Calculated properties

When Rb2Se2O7 in C2/c, No. 15 is calculated with r2SCAN shifted to the HSE06 gap, the photon energy hν at the 1 per micron onset of direct absorption is 5.96 eV, the calculated blueshift of the absorption onset from the bandgap is 0.59 eV, the photon energy hν at the 10 per micron onset of direct absorption is 6.46 eV, the linear absorption coefficient (direct transitions, 589 nm) is 0.00 per μm and the photovoltaic efficiency limit of a 0.5 μm film from direct optical transitions is 0.0 %.

We ran r2SCAN shifted to the HSE06 gap on CuRb2Cl2F2 in Immm, No. 71 and found that its photon energy hν at the 1 per micron onset of direct absorption is 3.69 eV, its calculated blueshift of the absorption onset from the bandgap is 0.11 eV, its photon energy hν at the 10 per micron onset of direct absorption is 4.51 eV, its linear absorption coefficient (direct transitions, 589 nm) is 0.00 per μm and its photovoltaic efficiency limit of a 0.5 μm film from direct optical transitions is 0.5 %.

We ran r2SCAN shifted to the HSE06 gap on AgAl11O17 (silver aluminum oxide) in Cmcm, No. 63 and found that its photon energy hν at the 1 per micron onset of direct absorption is 5.62 eV, its calculated blueshift of the absorption onset from the bandgap is 0.62 eV, its photon energy hν at the 10 per micron onset of direct absorption is 6.72 eV, its linear absorption coefficient (direct transitions, 589 nm) is 0.00 per μm and its photovoltaic efficiency limit of a 0.5 μm film from direct optical transitions is 0.0 %.

We ran r2SCAN+U shifted to the HSE06 gap on KNiCl3 (potassium nickel chloride) in P63cm, No. 185 and found that its photon energy hν at the 1 per micron onset of direct absorption is 4.53 eV, its calculated blueshift of the absorption onset from the bandgap is 0.06 eV, its photon energy hν at the 10 per micron onset of direct absorption is 4.71 eV, its linear absorption coefficient (direct transitions, 589 nm) is 0.00 per μm and its photovoltaic efficiency limit of a 0.5 μm film from direct optical transitions is 0.0 %.

When GdI3·9H2O in Pmmn, No. 59 is calculated with r2SCAN+rVV10 shifted to the HSE06 gap, the photon energy hν at the 1 per micron onset of direct absorption is 5.51 eV, the calculated blueshift of the absorption onset from the bandgap is 0.20 eV, the photon energy hν at the 10 per micron onset of direct absorption is 6.67 eV, the linear absorption coefficient (direct transitions, 589 nm) is 0.00 per μm and the photovoltaic efficiency limit of a 0.5 μm film from direct optical transitions is 0.0 %.

We ran r2SCAN+U shifted to the HSE06 gap on Ba2InUO6 (barium indium uranium oxide) in I4/m, No. 87 and found that its photon energy hν at the 1 per micron onset of direct absorption is 5.36 eV, its calculated blueshift of the absorption onset from the bandgap is 1.44 eV, its photon energy hν at the 10 per micron onset of direct absorption is 5.75 eV, its linear absorption coefficient (direct transitions, 589 nm) is 0.00 per μm and its photovoltaic efficiency limit of a 0.5 μm film from direct optical transitions is 0.0 %.

When Rb3VO8C in Cm, No. 8 is calculated with r2SCAN shifted to the HSE06 gap, the photon energy hν at the 1 per micron onset of direct absorption is 4.23 eV, the calculated blueshift of the absorption onset from the bandgap is 0.10 eV, the photon energy hν at the 10 per micron onset of direct absorption is 4.51 eV, the linear absorption coefficient (direct transitions, 589 nm) is 0.00 per μm and the photovoltaic efficiency limit of a 0.5 μm film from direct optical transitions is 0.0 %.

We ran r2SCAN+rVV10 shifted to the HSE06 gap on C7H7BrN2S in P-1, No. 2 and found that its photon energy hν at the 1 per micron onset of direct absorption is 4.42 eV, its calculated blueshift of the absorption onset from the bandgap is 0.09 eV, its photon energy hν at the 10 per micron onset of direct absorption is 4.49 eV, its linear absorption coefficient (direct transitions, 589 nm) is 0.00 per μm and its photovoltaic efficiency limit of a 0.5 μm film from direct optical transitions is 0.0 %.